Within HSE06 + SOC, positive charge carriers (holes) in Sb$_4$Se$_3$ (space group R$\bar{3}$m) is found to have a thermopower at 900 K for a doping level of 1e+18 cm⁻³ of 3 μV/K, a thermopower at 900 K for a doping level of 1e+19 cm⁻³ of 17 μV/K, a thermopower at 900 K for a doping level of 1e+20 cm⁻³ of 96 μV/K and a thermopower at 900 K for a doping level of 1e+21 cm⁻³ of 40 μV/K.

Within r²SCAN, Ag$_3$Cu$_3$P$_2$S$_8$ (space group P1) (remark: signs depend on the cell's orientation) is found to have an electro-optic tensor element r$_{11}$ of -2.25 pm/V, an electro-optic tensor element r$_{21}$ of 1.90 pm/V, an electro-optic tensor element r$_{62}$ of 1.56 pm/V, an electro-optic tensor element r$_{31}$ of 1.35 pm/V, an electro-optic tensor element r$_{53}$ of 1.23 pm/V and an electro-optic tensor element r$_{51}$ of -0.74 pm/V.

Within r²SCAN, MnCo$_4$Al$_5$ (space group P4/mmm) is found to have a wavenumber shift per unit pressure of the highest-lying mode of 2.4 cm-1/GPa, a Grüneisen parameter of the highest-frequency mode of 0.86, a γ$_{min}$ for phonon modes with ω ≥ 50 cm-1 of 0.86 and a bulk modulus (K) of 148 GPa.

Within r²SCAN, rock-salt TaC (space group Fm-3m) (at 600 K) is found to have a size of cubic forces relative to harmonic forces in per cent for classical thermal motion of 17, a Γ$_{4ph}$ as a percentage of Γ$_{total}$ for heat-carrying phonons of 66 and a percentage contribution of tunneling to thermal conductivity of 0.00.

SrGaSbO (space group P63mc) (at 300 K) was studied in r²SCAN, where its median speed of heat-carrying phonons along the lowest-κ direction equals 1.4 km/s and its τ$_{median}$ of heat carriers along the axis of smallest κ equals 16 ps.

Within r²SCAN, Ba$_5$Ho$_8$Zn$_4$O$_{21}$ (space group I4/m) is found to have an average on-site force constant of Ba of 104 N/m, an average on-site force constant of Ho of 252 N/m, an average on-site force constant of Zn of 175 N/m and an average on-site force constant of O of 147 N/m.

Positive charge carriers (holes) in Mg$_6$ZrS$_8$ (space group Fm$\bar{3}$m) was studied in HSE06 + SOC, where its (S²σ/τ)_max at room temperature subject to abs(S) ≥ 100 μV/K equals 16 ×10¹⁰ W/(m K² s).

In the lab, TaSe2 (phase not stated) shows a bulk modulus of 44 GPa. 6R-TaSe2 (space group R3m) was studied in r²SCAN+rVV10, where its wavenumber shift per unit pressure of the highest-lying mode equals 3.1 cm-1/GPa, its Grüneisen parameter of the highest-frequency mode equals 0.42, its γ$_{min}$ for phonon modes with ω ≥ 50 cm-1 equals 0.19 and its bulk modulus (K) equals 37 GPa.